Simulation summary

crystal; space group; functional; N(E) within ~0.4 eV of E_F [states/eV per atom]
hexagonal Ti3Se4; P6_3/m; r2SCAN; 0.599
monoclinic ScZrCoGe2; C2/m; HSE06; 0.355